Compound; Symmetry; System; Method; Remark; Theoretical energy band gap [eV]; measured
Mg2Zn2Si4P3N5; P1; -1% uniaxial strain along [100]; hybrid DFT (HSE06); -; 2.56; -
calcium orthostannate (Ca2SnO4); P2_1/c; -; PBE0; -; 4.93; Ca2SnO4 (Pbam): band gap 5.05 eV
SnSi4C5; P3m1; at 3 GPa; DFT (r2SCAN); -; 0.91; -
SbAl2PAs2; Cm; -; PBE+D3; doubtful: so small a gap may close between the k-points; 0.08; -